DFT results

Mo2C (space group Pnnm), neutral carbon monovacancy (V_C), supercell size: 24 atoms | DFT-r2SCAN (remark: doubtful: the average over energy may be far from the value at the Fermi level itself, and can even change the other way) | near-Fermi-level density of states (DOS, window half-width ≈ 0.4 eV) 0.564 states/eV per atom
PdIn (space group Pm-3m), titanium at the indium position (Ti_In), x_Ti = 25% | DFT-HSE06 | near-Fermi-level density of states (DOS, window half-width ≈ 0.4 eV) 0.470 states/eV per atom | spin polarisation of the electronic states near the Fermi level 27.37 % | net spin magnetisation per cell 1.995 μB | largest single-site spin moment (m_max) 1.496 μB
CrMo3C2 (space group Fmm2) | DFT-r2SCAN | near-Fermi-level density of states (DOS, window half-width ≈ 0.4 eV) 0.669 states/eV per atom | energy relative to the composition-weighted average of Cr2C and Mo2C in their I4/mcm forms 49.43 meV atom⁻¹
RhNi4CuAl6 (space group Amm2), neutral nickel monovacancy (V_Ni) (site 4 of 4), supercell size: 24 atoms | DFT-r2SCAN | near-Fermi-level density of states (DOS, window half-width ≈ 0.4 eV) 0.367 states/eV per atom
Mo4Al3 (space group I4/mmm), neutral molybdenum monovacancy (V_Mo) (next to 5 Al and 9 Mo), supercell size: 35 atoms | AM05 | near-Fermi-level density of states (DOS, window half-width ≈ 0.4 eV) 0.514 states/eV per atom
Au12CuIn3 (space group Amm2) | vdW-DF3-opt1 | near-Fermi-level density of states (DOS, window half-width ≈ 0.4 eV) 0.313 states/eV per atom
Ir, yttrium on a lattice site (Y_Ir), 1 out of 27 | DFT-HSE06 | near-Fermi-level density of states (DOS, window half-width ≈ 0.4 eV) 0.710 states/eV per atom
Sc2Pt3IrGe4 (space group C222) | TM | near-Fermi-level density of states (DOS, window half-width ≈ 0.4 eV) 0.447 states/eV per atom
Nb2MoVS8 (space group Imm2), phosphorus at the sulfur position (P_S) (site 1 of 4), 1 out of 16 | r²SCAN+D3(BJ)-ATM | near-Fermi-level density of states (DOS, window half-width ≈ 0.4 eV) 0.585 states/eV per atom
Cu5Sb (space group C2/m) | DFT-r2SCAN | near-Fermi-level density of states (DOS, window half-width ≈ 0.4 eV) 0.258 states/eV per atom
LaPdGa2Al4 (space group P4/mmm) | DFT (LDA) | near-Fermi-level density of states (DOS, window half-width ≈ 0.4 eV) 0.250 states/eV per atom
Hf3Ir (space group Pm-3n) | DFT-r2SCAN | near-Fermi-level density of states (DOS, window half-width ≈ 0.4 eV) 1.031 states/eV per atom